S6Sn5 (No. 12)
functional: r2SCAN+rVV10
remark: doubtful: the gap is so narrow that the bands may be inverted
hole effective mass (harmonic mean over directions): 0.356 m0